Computed values

| Formula | Symmetry | System | Functional | Remark | Result |
|---|---|---|---|---|---|
| Ge–Ge bond oxidation in GeH2(GeH3)-GeH3 (a germanium cluster model) by H2O2 in aqueous solution | - | concerted oxidation with 3 additional explicit waters, etchant concentration 1 mol L⁻¹ | ωB97M-V/SMD//B3LYP-D4 | this method missed its lab check; ωB97M-V's barriers for Ge and SiGe are far above those from measured etch rates | continuum solvation component of the Gibbs free energy barrier at 25 °C 37.7 kJ mol⁻¹; zero-point correction to the Gibbs free energy barrier at 25 °C 0.7 kJ mol⁻¹; thermal enthalpy contribution to ΔG‡ at 25 °C 0.1 kJ mol⁻¹ |
| a Si vacancy near the interface of HfO2/SiO2 on Si(001) | - | 3.0 Å into the Si from interface 1, the upper (001) face of Si against SiO2, at a site bonded to 4 Si | HSE06 | one site in one model; a nearby site is lower; a lower state of another sort isn't counted; this method missed its lab check | Et − Ev (0/-1), Si 0.62 eV; depth of the (0/-1) transition level below the Si conduction band edge 0.51 eV; (0/-1) charge transition level above the VBM of amorphous SiO2 4.58 eV; thermodynamic transition level (0/-1), energy below the conduction band minimum of amorphous SiO2 2.89 eV; (0/-1) charge transition level above the VBM of amorphous HfO2 3.82 eV; thermodynamic transition level (0/-1), energy below the conduction band minimum of amorphous HfO2 1.73 eV |
| amorphous InGaZnO_x (In/Ga/Zn molar ratio 3/1/1) | - | nearest metal to an H on metal at an O vacancy holding one H (charge +1) | LAK ΔSCF on r2SCAN geometries | not checked against measurements; a learned potential made the glass; without the cell's charged background, about 0.2 eV higher per unit of positive charge | Zn 2p ⟨ΔEb⟩ over 6 Zn sites (zero at the mean Zn binding energy of the film without defects) 0.29 eV; Zn 2p binding energy minus its mean value in the defect-free film (minimum over 6 Zn sites) 0.02 eV; Zn 2p core-level binding energy shift relative to the Zn average in the defect-free film (maximum over 6 sites where the atom is Zn) 0.59 eV |
| one Cs atom on free-standing monolayer 1H-TaS2 with O in place of one S of the upper face | - | where it lands from above, in a periodic sheet of 48 atoms | rev-vdW-DF2 | - | work function on the side with the atom 4.70 eV |
| an O vacancy in amorphous InGaZnO4 of low density (5.53 g/cm³) | - | 168-atom sample no. 4 | HISS + transition-state theory with r2SCAN prefactors | a learned potential made the glass; not checked against measurements; corrected for the glass's own relaxation | trap-limited defect diffusivity at 100 °C as log10(D in cm²/s), EF at the CBM, trapping in charge state 0 -30.9 |
| reactant complex of the gas-phase abstraction Mo(N(CH3)2)4 + CH3 → Mo(CH3NCH2)(N(CH3)2)3 + CH4 | - | spin doublet | PW6B95-D3(BJ)//ωB97X-D3(BJ) | not checked against measurements | enthalpy change from the free reactants at 298 K -111.7 kJ mol⁻¹ |
| bixbyite In2O3 | Ia-3 | Ti on In's site next to interstitial O, charge +2, spin 1/2, on the In site with 6 O at a mean 2.19 Å, about C1 symmetry, nucleus: O with 1 O at 1.31 Å, 1 Ti at 2.13 Å and 1 In at 2.27 Å, part of the defect and with the most spin | DD-PBE0 on HSE06 geometries | the sign means little, as η is near 1 | e²qQ/h for ¹⁷O -13.0 MHz |
| gallium phosphide | - | (O_P + H_i) complex, +1 charge state, S = 1/2, symmetry close to Cs | DD-PBE0 on HSE06 geometries | this charge is never the stable one | integrated spin density summed over all Ga sites 0.44 electrons; integrated spin density summed over all H sites 0.23 electrons; integrated spin density summed over all O sites 0.07 electrons; integrated spin density summed over all P sites 0.26 electrons |
| combined attack of HF and H3O⁺ on a SiF3-N(CH3)2 cluster representing SiCN with Si–N bond rupture in aqueous medium | - | extra explicit H2O: 3, etchant: 1 mol/L, preassociated, mechanism: associative | PBE0-D3(BJ)/SMD//B3LYP-D4 | this method missed its lab check; the change with temperature is unreliable; ωB97M-V's Si-N barriers are far below those from measured etch rates | log10 of the per-bond transition state theory rate in s⁻¹ at 80 °C with 1 M preformed etchant complex 1.9 |
| tetragonal hafnium silicate | I41/amd, tetragonal | (Ti_Hf + Va_Si) complex, charge -3, spin 1/2, about Cs symmetry, nucleus: Hf with 8 O at 1.92 to 2.36 Å, 4.5 Å from the atom with the most spin | HSE06 | - | N↑ − N↓ in the atom's Voronoi cell 0.002 electrons; d contribution to the site's PAW-sphere spin magnetisation 0.002 electrons |
| the aqueous cleavage of the Si-O bond of Si(OSiH3)(OH)2-OH (a cluster model of SiO2) by two HF | - | 3 further explicit waters, etchant at 1 mol/L, its parts already together, associative path | ωB97M-V/C-PCM//B3LYP-D4 | this method missed its lab check | free energy of the third transition state (Si-O bond breaking with hydrogen transfer) with respect to the isolated reactants at 25 °C 30.3 kJ mol⁻¹; Gibbs free energy of the product complex relative to the separated reactants at 25 °C -0.1 kJ mol⁻¹ |
| cubic ordered ZnSe0.25S0.75 | P-43m, cubic | Al_Zn defect, ordered alloy | DD-RSH-CAM | - | nearest-neighbor Al-S distance (charge state +1) 2.26 Å; Al dopant offset from the lattice site at q = +1 0.01 Å |
| V_O with added N near the a-Al2O3/a-InGaZnO4 interface | - | 6.6 Å into the a-InGaZnO4 from interface 2 | HSE06 | one site in one model; a lower structure may be missing; the defect moves or rebonds away from this site; includes a wider rearrangement of the stack; an unsure charge correction; not checked against measurements | binding energy of N relative to a free N atom (positive if bound), Fermi level at the VBM of amorphous InGaZnO4 9.19 eV; binding energy Eb referenced to an isolated N atom, positive for a bound state, for the Fermi level at the middle of the amorphous InGaZnO4 band gap 5.25 eV |
| monoclinic hafnium oxide | P21/c, monoclinic | (In_Hf + Y_Hf) complex, charge -1, spin 1/2, about C1 symmetry, nucleus: O with 4 Hf at 2.14 to 2.26 Å, 2.69 Å from the atom with the most spin | r2SCAN on HSE06 geometries | this charge is never the stable one; in a test radical the isotropic part was over 25% off the all-electron value | ¹⁷O A_iso -5.43 MHz; electron–nuclear dipolar coupling constant T for ¹⁷O (A∥ = A_iso + 2T) -5.73 MHz |
| wurtzite AlN co-doped with Mg (8.33% of cation sites) and Zr (8.33% of cation sites) | - | (0001) thin film, in-plane biaxial strain +1%, one Al40Mg4Zr4N48 quasirandom supercell, homogeneous ferroelectric switching along the path through the planar h-BN-like configuration | r2SCAN+rVV10 | - | mean distance moved by the anions relative to the cations 1.085 Å; effective anion charge averaged over the switching path -3.01 e |
| pristine α-Al2O3(1-102) | - | ordered monolayer of the sulfonic acid C10H5F17O3S (R-SO3H → RSO3* + H*, R = 1H,1H,2H,2H-perfluorodecyl, H* on a surface anion), surface density 2.74 molecules per nm², 2 in each cell | BEEF-vdW on rev-vdW-DF2 geometries | this kind of calculation missed its lab check; such changes were mostly too negative | work function change upon coating (vacuum level shift, no band bending) 0.28 eV |
| amorphous InGaZnO_x (In/Ga/Zn molar ratio 1/2/1) | - | O vacancy with two H 2.4 and 2.7 Å away (charge +1; as H2; the missing O was bonded to 1 In, 1 Ga and 1 Zn; the metals nearest to the vacant site are Ga at 2.0 Å, Zn at 2.0 Å, In at 2.9 Å, Ga at 3.1 Å and Ga at 3.2 Å) | LAK on r2SCAN geometries | not checked against measurements; a learned potential made the glass; this form is never the stable one in HSE06 | In, Ga and H hyperfine-induced ESR width (SD of the full spectrum about its centre) 83.6 mT; rms width of the whole ESR spectrum from In, Ga and H hyperfine coupling with the dominant nucleus omitted 10.2 mT; spin participation number divided by the number of atoms in the cell (N ≈ 170) 0.034 |
| thermal Ru ALD (Ru(dmpd)2 + O2) on Ru(10-15) | - | doses: 10 Pa for 2 s then 100 Pa for 10 s, with 5 s purges, dmpd: 2,4-dimethylpentadienyl | a mean-field microkinetic model on RPBE//rev-vdW-DF2 (worse than guessing on published processes) | this model missed its lab check; every site acts as a step edge in the model; the precursor already loosens a ligand as it lands; the model has no sink for the precursor's carbon, so any that stays limits growth; saturation is unsure, as dense layers rebuild the surface | lower limit of the ALD temperature window (scanned from 50 to 400 °C) 150 °C |
| acetylacetone (enol) adsorbed on bare rutile GeO2(110) | - | adsorbed as the whole molecule, 0.93 per square nanometre | rev-vdW-DF2//r2SCAN+rVV10 | depends on the slab's thickness; at best metastable, as a reacted form is lower in r2SCAN+rVV10 | E_ads (negative for stable adsorption) -1.48 eV |
| the reaction SiH3N(CH3)2* → SiH2N(CH3)2* + H* on Ni/Si-terminated NiSi(111) precovered with 3.5 N(CH3)2 per nm² | - | 1.16 nm² cell | harmonic transition-state theory on optB88-vdW//rev-vdW-DF2 | the same calculation in rev-vdW-DF2 missed its lab check on clean surfaces' barriers; the barrier may be far too high, as the path may not begin at the reactant's lowest pose; getting through the layer probably has a higher barrier; may be too fast, as any rise to the separated fragments isn't counted | decadic logarithm of the reactive sticking coefficient at 300 °C in the absence of blocking by the layer -7.8 |
| amorphous indium gallium oxide with an atomic In:Ga ratio of 1:2 | - | O atom (neighbours Ga at 1.92 Å (which has 4 O), Ga at 1.95 Å (4 O), Ga at 2.03 Å (5 O), In at 2.59 Å (6 O); 3.77 Å from the defect) at interstitial H (charge -1; as H on metal; nearest metals Ga at 1.5 Å, In at 2.7 Å, Ga at 2.8 Å, Ga at 3.5 Å and Ga at 3.6 Å) | LAK ΔSCF on r2SCAN geometries | not checked against measurements; a learned potential made the glass; usually not the lowest form at this charge; includes a lasting rearrangement of the glass; without the cell's charged background, about 0.2 eV higher per unit of positive charge | core-electron binding energy shift ΔCEBE of O 1s from the O mean in the defect-free film 0.80 eV |
| amorphous InGaZnO_x (In/Ga/Zn molar ratio 1/3/2) | - | O atom (bonded to 3 Ga at 1.82 to 1.91 Å), undefected host, quenched structure no. 8 | r²SCAN | such values missed their lab check; a learned potential made the glass | nuclear quadrupole coupling constant C_Q of ¹⁷O 5.53 MHz; EFG tensor asymmetry 0.12 |
| amorphous indium zinc oxide with an atomic In:Zn ratio of 2:1 | - | O atom (of a hydroxyl; neighbours Zn at 1.98 Å (which has 4 O), Zn at 2.22 Å (5 O), In at 2.28 Å (6 O); H at 0.990 Å; 0.99 Å from the defect) at interstitial H (charge -1; as a hydroxyl; nearest metals Zn at 2.1 Å, Zn at 2.4 Å, In at 2.7 Å, In at 2.8 Å and In at 2.9 Å) | HSE06 on r2SCAN geometries | such values missed their lab check; a learned potential made the glass; it may ionize in a larger cell; metals trap two of the electrons, and in HSE06 such forms are almost never as stable as charge +1 | nuclear quadrupole coupling constant C_Q of ¹⁷O -5.06 MHz; EFG tensor asymmetry 0.45 |
| cubic cobalt disilicide | Fm-3m, cubic | Rh randomly substituted for Co, Co-site fraction 9%, overall site fraction 2.9/100 | PBEsol | - | typical dNN(Rh–Rh) 3.82 Å; typical shortest Rh–Co distance for each Rh atom 3.77 Å; typical shortest Rh–Si distance for each Rh atom 2.41 Å; typical dNN(Co–Co) 3.74 Å; typical shortest Co–Si distance for each Co atom 2.29 Å; typical dNN(Si–Si) 2.61 Å |